Simulation summary

Compound & Space group & Case & Theory & Remark & Result \\
\hline
C$_6$H$_{18}$N$_8$O$_6$S$_2$ & P$\bar{1}$ & -3.6% biaxial strain in (001), no Poisson relaxation & r2SCAN+D3(BJ) & doubtful & hole effective mass (harmonic mean over directions) 6.342 m0 \\
SnZn$_5$Te$_6$ & P3m1 & - & GLLB-SC & - & electron band mass 0.67 m0 \\
Fe$_2$ZnSn$_4$ & R$\bar{3}$m & - & PBEsol & not the ground state & density of states within about 0.2 eV of the Fermi energy 0.935 states/eV per atom; spin polarization near the Fermi level -53.68 %; maximum local spin moment 1.127 μ_B \\
Y$_3$MnAl$_3$Pb$_2$ & P$\bar{6}$2m & - & optPBE-vdW & - & density of states within about 0.2 eV of the Fermi energy 0.673 states/eV per atom; spin polarization near the Fermi level -64.13 %; maximum local spin moment 1.801 μ_B \\